Simulation summary

formula; space group; method; result
ErCoSb; F-43m; DFT-r2SCAN; "ρ 9.16 g/cm³; decomposition energy (negative if stable) 272 meV atom⁻¹; DOS at EF 0.94 per eV per atom"
hexagonal NaS₃Y₂; P6₃/mmc, No. 194; DFT-r2SCAN; "ρ 3.69 g/cm³; decomposition energy (negative if stable) 28 meV atom⁻¹; E_coh per atom 5.19 eV/atom; DOS at EF 0.22 per eV per atom"
orthorhombic Li₂S₃Si; Cmc2₁, No. 36; DFT-r2SCAN; net spin moment 0.0 μ_B/atom
orthorhombic O₄RaSc₂; Pnma, No. 62; an independent-particle absorption spectrum (r2SCAN, shifted to HSE06's gap); "index of refraction at λ = 589 nm (if hν is below the direct bandgap) 2.08; computed optical absorption edge minus bandgap 0.80 eV; refractive-index anisotropy at 589 nm 0.059; RI at 589 nm 2.08"
tetragonal AlTa₃W₂(1 0 3); P4/mmm, No. 123; DFT-r2SCAN; surface energy γ 2.8 J/m2
rhombohedral Cu₇La₆O₁₄Sc; R3̄, No. 148; DFT-r2SCAN; "modulus of rigidity (G) 29 GPa; Young's modulus of elasticity 79 GPa"
Ge4SeS7; C2/c; r2SCAN, of the electrons alone, at long wavelengths; "double refraction 0.227; index of refraction 2.253"
hexagonal LiMo₃N₄; P6₃/mmc, No. 194; DFT-r2SCAN; average volume per atom 10 Å³/atom